| formula | functional | first-electron trap depth [eV] | effective U [eV] | E_binding [eV] |
|---|---|---|---|---|
| three-coordinate oxygen vacancy neighboring titanium and magnesium in the polar HfO₂ polymorph at a relative chemical potential Δμ(O) of −4 eV | DFT-HSE06 | 2.72 | 1.26 | 1.95 |